Calculated properties

When the reaction Ru(Me-amd)2(CO)2* + O* → Ru(Me-amd)2(CO)* + CO2* on Ru(0001) (Me-amd: N,N'-dimethylacetamidinate) is calculated with r2SCAN+rVV10//rev-vdW-DF2 (remark: this method puts whole depositions too far uphill), the energy change of the surface reaction, each species adsorbed on its own is -0.03 eV.